Simulation summary

Task: estimate the MEAM (force field) result for the (111) surface of L12 TiNi3 (space group Pm-3m) (6.2 Å film).
Answer: E$_{surf}$ 2.10 J/m²

Task: estimate the GGA-PBEsol result for the (111) surface of β1-Ni$_3$Si (6.1 Å film).
Answer: average DOS within approximately ±0.2 eV of the Fermi level 1.036 states/eV per atom

Q: What does vdW-DF2 give for the (11$\bar{2}$0) surface of ZnGeCSe (space group R3m, #160) (5.3 Å film) (remark: doubtful: it includes the strain energy of another functional's geometry)?
A: The E$_{surf}$ is 0.41 J/m².

Task: estimate the SevenNet-0 (machine-learned potential) result for the (110) surface of CsCl-type MnRh (8.4 Å film).
Answer: E$_{surf}$ 1.53 J/m²

Task: estimate the GGA-PBEsol result for HfTiZr$_2$O$_8$ (space group P$\bar{1}$, #2).
Answer: D$_{calc}$ 6.182 g cm⁻³, mean nearest-neighbour (NN) spacing 2.010 Å, unit-cell parameter a 4.790 Å, cell parameter along the b axis 5.713 Å, c lattice constant 5.714 Å and average distance from Hf to its 6 nearest neighbors 2.070 Å

Q: What does PBE+D3(BJ) give for La$_2$GaAlO$_6$ (space group R$\bar{3}$, #148)?
A: The calculated widest band gap in the vicinity of the Fermi level is 4.459 eV and the calculated energy gap between occupied and unoccupied states is 4.459 eV.

Q: What does GGA-PBEsol give for In$_3$Ga$_3$As$_5$P (space group Cm, #8)?
A: The average distance from As to its 4 nearest neighbors is 2.548 Å and the average distance from P to its 4 nearest neighbors is 2.465 Å.

Task: estimate the PET-OMAD-S (machine-learned potential) result for SnSiC$_2$ (space group P$\bar{4}$m2, #115).
Answer: highest Gamma-point phonon wavenumber of the calculated cell 716.0 cm⁻¹ and mixing enthalpy with respect to F$\bar{4}$3m SiC and F$\bar{4}$3m SnC 106.5 meV/atom

Q: What does GGA-PBE give for In$_2$TaVO$_8$ (space group Amm2, #38)?
A: The mixing enthalpy with respect to Cmcm InVO$_4$ and Cmcm InTaO$_4$ is 7.963 meV/atom.

Task: estimate the revTPSS result for the (11$\bar{2}$0) surface of 2H-AlP (9.7 Å film) (remark: doubtful: it includes the strain energy of another functional's geometry).
Answer: E$_{surf}$ 0.84 J/m²

Task: estimate the GGA-PBE result for InSb (remark: doubtful).
Answer: highest Gamma-point phonon wavenumber of the calculated cell 160.0 cm⁻¹

Task: estimate the GGA-PBEsol result for the (100) surface of orthorhombic MgGeN$_2$ (space group Pna2$_1$, #33) (11.0 Å film).
Answer: E$_{surf}$ 1.75 J/m²

Q: What does PET-OMat-S (machine-learned potential) give for YIn$_3$N$_4$ (space group Cmmm, #65)?
A: The Hill shear modulus is 85.59 GPa, the polycrystalline Young's modulus (Hill) is 219.8 GPa, the Poisson's ratio ν$_H$ in the Hill approximation is 0.284, the longitudinal acoustic velocity (polycrystalline average) is 6.137 km/s, the shear sound speed (polycrystalline) is 3.371 km/s and the Debye temperature Θ$_D$ from the average sound velocity is 470.0 K.

Task: estimate the r²SCAN result for a neutral Ti$_{i}$ center in Ti$_5$Se$_4$ (space group I4/m, #87) (27-atom cell).
Answer: max. displacement of host atoms 0.159 Å

Q: What does revPBE give for the (110) surface of TiN (10.4 Å film)?
A: The E$_{surf}$ is 2.61 J/m².

Task: estimate the MACE-MPA-0 (machine-learned potential) result for the (11$\bar{2}$0) surface of HfNbCN (space group R3m, #160) (9.4 Å film).
Answer: E$_{surf}$ 2.51 J/m²

Q: What does GGA-PBEsol give for a neutral V$_{C}$ center in SiC (space group I$\bar{4}$m2, #119) (under +1% of biaxial strain in the (001) plane, 32-atom cell, Si-rich)?
A: The formation energy is 4.05 eV.

Task: estimate the PBE+D3(BJ) result for a neutral Li$_{i}$ center in wurtzite MgTe (36-atom cell) (remark: doubtful).
Answer: net magnetic moment of the simulation cell (spin only) 0.499 Bohr magnetons and maximum local spin moment 0.097 Bohr magnetons

Q: What does GGA-PBEsol give for the (100) surface of WMoN$_2$ (space group Pmm2, #25) (10.0 Å film)?
A: The mean nearest-neighbour (NN) spacing is 2.123 Å, the geometric slab thickness excluding atomic radii is 8.406 Å and the shortest interatomic distance d$_{min}$ is 2.067 Å.

Task: estimate the revTPSS result for a neutral Se$_{Bi}$ center (site 1 of 4) in Bi$_4$Se$_3$Te$_3$ (space group Cm, #8) (30-atom cell) (remark: doubtful).
Answer: net magnetic moment of the simulation cell (spin only) 0.333 Bohr magnetons and maximum local spin moment 0.078 Bohr magnetons

Q: What does GGA-PBEsol give for Li2SbAsO6 (space group R3)?
A: The formation energy is -1.73 eV per atom.

Q: What does SevenNet-0 (machine-learned potential) give for a neutral Sb vacancy in Ga2PSb (space group P-4m2) (32-atom cell, from the pure elements)?
A: The formation energy is 1.09 eV.

Task: estimate the WC result for the (001) surface of rock-salt ScSb (space group Fm$\bar{3}$m, #225) (5.9 Å film).
Answer: calculated E$_{gap}$ 0.00 eV

Task: estimate the r²SCAN result for a neutral V$_{Al}$ center (5-fold site) in GaAlGeO$_5$ (space group Pc, #7) (32-atom cell).
Answer: net magnetic moment of the simulation cell (spin only) 3 Bohr magnetons and maximum local spin moment 0.564 Bohr magnetons